DFT results

## ScZrSnC in P$\bar{3}$m1
PET-OMat-S (machine-learned potential) results
Hill shear modulus: 67.49 GPa
VRH-averaged elastic modulus E: 166.1 GPa
stiffness matrix element C11: 198.2 GPa
stiffness matrix element C12: 57.20 GPa
stiffness matrix element C13: 53.97 GPa
stiffness matrix element C33: 196.8 GPa

## RbKAs2F8 in C2
r²SCAN results
Hill shear modulus: 5.29 GPa
VRH-averaged elastic modulus E: 14.50 GPa
highest zone-center phonon frequency of the computed cell: 649.2 cm⁻¹
alloy formation enthalpy from the C2 parent compounds KAsF$_{4}$ and RbAsF$_{4}$: 0.495 meV/atom
polycrystalline Poisson's ratio ν (Hill average): 0.371
aggregate compressional wave velocity V$_{P}$: 2.793 km s⁻¹